DFT results

Calculations on RuSe4 in C2/m, No. 12 with PET-OMat-S (machine-learned potential) yield a formation energy of -0.16 eV atom⁻¹. Calculations on NdIrInGa4 in P4/mmm with SevenNet-l3i5 (machine-learned potential) yield a formation energy of -0.54 eV atom⁻¹. Experimentally, CaMoO4 (I41/a) has a formation enthalpy of -1546 kJ/mol, or -2.6705 eV/atom (tetragonal, 298 K). Calculations on scheelite-type calcium molybdate in I4_1/a, No. 88 with HSE06 yield a formation energy of -2.59 eV atom⁻¹. Calculations on Ti3RuCoCu in I4/mmm, No. 139 (I4/mmm order with 100% unlike pairs) with r2SCAN (remark: doubtful: it includes the strain energy of another functional's geometry) yield a formation energy of -0.41 eV atom⁻¹. With PBEsol, we obtain for RaMgAsH in P3m1, No. 156 a formation energy of -0.76 eV atom⁻¹. With PET-OMAD-S+D3(BJ) (machine-learned potential), we obtain for TiSeS4 in P2/m, No. 10 (remark: doubtful: it relaxed to a cell whose proportions differ from the given one's by over 8%) a formation energy of -0.69 eV atom⁻¹. Calculations on MgHf3N in Pm-3m, No. 221 with RPA@PBEsol (remark: doubtful: it includes the strain energy of another functional's geometry) yield a formation energy of -0.60 eV atom⁻¹. With r2SCAN, we obtain for Sr2Ni2CP2 in C2/m, No. 12 a formation energy of -0.60 eV atom⁻¹.